Computed values

Compound, Space group, Functional, net magnetization [μB per atom]
B2BeMn4W2, "I4/mcm, no. 140", r2SCAN, 0.00
CHgLu3, "Pm-3m, no. 221", r2SCAN, 0.14